According to PET-OMAD-S (machine-learned potential), Pd2Cu2InSn intermetallic (I4mm, No. 107) ((110) biaxial strain, ε = +1.6%) has a lowest zone-centre optic mode frequency (negative when imaginary) of 71.02 cm⁻¹.
According to r2SCAN, Al3InN3As (R3m, No. 160) ((0001) biaxial strain, ε = +0.75%) has a lowest zone-centre optic mode frequency (negative when imaginary) of 82.02 cm⁻¹.